AgTiF6 (P-1) / DFT-r2SCAN / maximum local moment m_max: 0.61 Bohr magnetons / saturation magnetization: 0.00 T / ferromagnetic stabilization energy relative to the lowest competing magnetic order: -5 meV per magnetic atom
CuNiPdO4 (Imma, orthorhombic) / r2SCAN+U (remark: the magnetic order is undecided) / maximum local moment m_max: 1.62 Bohr magnetons / saturation magnetization: 0.00 T / ferromagnetic stabilization energy relative to the lowest competing magnetic order: -65 meV per magnetic atom
Y2Co5B4 (Fmmm, orthorhombic) / DFT-r2SCAN / maximum local moment m_max: 0.55 Bohr magnetons / saturation magnetization: 0.05 T / abs(P(EF)): 38 % / ferromagnetic stabilization energy relative to the lowest competing magnetic order: 20 meV per magnetic atom
Sr4Mg4Co3Sn(PO4)8 (P1, triclinic) / r2SCANh (remark: the magnetic order is undecided) / maximum local moment m_max: 2.60 Bohr magnetons / saturation magnetization: 0.06 T / ferromagnetic stabilization energy relative to the lowest competing magnetic order: -1 meV per magnetic atom
AgFeMo2O8 (P2/c, monoclinic) / r2SCAN+rVV10 / maximum local moment m_max: 3.79 Bohr magnetons / saturation magnetization: 0.00 T / ferromagnetic stabilization energy relative to the lowest competing magnetic order: -8 meV per magnetic atom
Heusler Rh2MnSn (Fm-3m) / DFT-r2SCAN / maximum local moment m_max: 4.02 Bohr magnetons / saturation magnetization: 0.96 T / abs(P(EF)): 66 % / ferromagnetic stabilization energy relative to the lowest competing magnetic order: 133 meV per magnetic atom [lab value: saturation moment per atom 0.775 μB (L2_1)]
Mn6Fe7 (Cm, monoclinic) / DFT-r2SCAN / maximum local moment m_max: 3.12 Bohr magnetons / saturation magnetization: 0.00 T / abs(P(EF)): 0.00 % / ferromagnetic stabilization energy relative to the lowest competing magnetic order: -81.5 meV per magnetic atom
Hf3FeN (Cmcm) / DFT-r2SCAN / maximum local moment m_max: 1.65 Bohr magnetons / saturation magnetization: 0.00 T / abs(P(EF)): 0.00 % / ferromagnetic stabilization energy relative to the lowest competing magnetic order: -64 meV per magnetic atom
Ba3BiCr4(PO4)8 (P1, triclinic) / r2SCAN+U (remark: the magnetic order is undecided) / maximum local moment m_max: 2.29 Bohr magnetons / saturation magnetization: 0.17 T / ferromagnetic stabilization energy relative to the lowest competing magnetic order: 0.0 meV per magnetic atom
KSr23Zr4O32 (Cmmm) / r2SCAN0 (remark: the magnetic order is undecided) / maximum local moment m_max: 0.25 Bohr magnetons / saturation magnetization: 0.01 T
V72SnGe23N24 (Fmm2, orthorhombic) / DFT-r2SCAN (remark: the magnetic order is undecided) / maximum local moment m_max: 0.69 Bohr magnetons / saturation magnetization: 0.01 T / abs(P(EF)): 2 %
Al2IrO6 (P42/mnm, tetragonal) / DFT-r2SCAN / maximum local moment m_max: 0.34 Bohr magnetons / saturation magnetization: 0.00 T / abs(P(EF)): 0.00 % / ferromagnetic stabilization energy relative to the lowest competing magnetic order: -13 meV per magnetic atom